DFT results

Al3Se2S (space group C2/m), C2/m atomic arrangement by HSE06 -> density of states within about 0.4 eV of the Fermi energy 0.336 states/eV per atom
Fe7Co2Al3 (space group Cm) by PBEsol -> density of states within about 0.4 eV of the Fermi energy 0.900 states/eV per atom, degree of spin polarisation around EF -35.81 %, maximum spin magnetic moment on a single atom 2.472 μ_B, E_rel (reference: Immm ordering, 67% unlike pairs) -38.26 meV/atom
VZnHgGa (space group Pmma) by HSE06 -> density of states within about 0.4 eV of the Fermi energy 0.256 states/eV per atom
PdPt3Ge8 (space group Pm-3m) by r2SCAN -> density of states within about 0.4 eV of the Fermi energy 0.442 states/eV per atom
Y2Al3GaN6 (space group P4mm), at 5 GPa by SCAN -> density of states within about 0.4 eV of the Fermi energy 0.050 states/eV per atom
Zr3NbAl2C2 (space group P3m1) by TPSS -> density of states within about 0.4 eV of the Fermi energy 0.393 states/eV per atom
Hf8Ni4As3P (space group Cm), biaxially strained by -0.75% in the (001) plane by rev-vdW-DF2 -> density of states within about 0.4 eV of the Fermi energy 0.631 states/eV per atom
SnSi2 (space group Pmna), ε_[010] = +2%, uniaxial by PBEsol -> density of states within about 0.4 eV of the Fermi energy 0.185 states/eV per atom, strain energy per atom 2.337 meV/atom, uniaxial normal stress (compression negative) 1.260 GPa
TaAlW2Mo2 (space group I4/mmm) by r2SCAN -> density of states within about 0.4 eV of the Fermi energy 0.840 states/eV per atom
Nb10Cr (space group C2/m) by PBEsol -> density of states within about 0.4 eV of the Fermi energy 1.303 states/eV per atom
MgSc5Ni3Au3 (space group Imm2), constrained to the MgSc5Cu3Ni3 lattice by HSE12s -> density of states within about 0.4 eV of the Fermi energy 0.467 states/eV per atom
TaW3S5Te3 (space group P3m1), biaxially strained by -0.75% in the (0001) plane by HSE06+D3(BJ) -> density of states within about 0.4 eV of the Fermi energy 0.165 states/eV per atom
SrCuTeO6 (space group P-31c), biaxially strained by +1.6% in the (0001) plane by r2SCAN -> density of states within about 0.4 eV of the Fermi energy 0.493 states/eV per atom, strain energy per atom 4.766 meV/atom, average in-plane stress (tensile positive) 3.694 GPa
U2Fe3Al (space group P63/mmc) by PBEsol (remark: doubtful) -> density of states within about 0.4 eV of the Fermi energy 1.545 states/eV per atom, degree of spin polarisation around EF -21.52 %, isotropic shear modulus μ (Hill approximation) 20.96 GPa, Hill-averaged Young's modulus 60.37 GPa, C11 213.5 GPa, C12 188.9 GPa
Pt5Se6Te4 (space group P-3m1) by LDA -> density of states within about 0.4 eV of the Fermi energy 0.384 states/eV per atom
URh2Ge2 (space group I4/mmm), ε_[100] = +1.6%, uniaxial by r2SCAN -> density of states within about 0.4 eV of the Fermi energy 0.784 states/eV per atom, degree of spin polarisation around EF 26.33 %, maximum spin magnetic moment on a single atom 2.618 μ_B, strain energy per atom -11.30 meV/atom, uniaxial normal stress (compression negative) 2.523 GPa